Within r²SCAN, ZnCaAsF in R-3m, rhombohedral is found to have an E_form of -2.05 eV per atom.
Within r²SCAN, La6KO9 in R-3m, rhombohedral is found to have an elastic shear modulus of 25 GPa and an E-modulus of 68 GPa.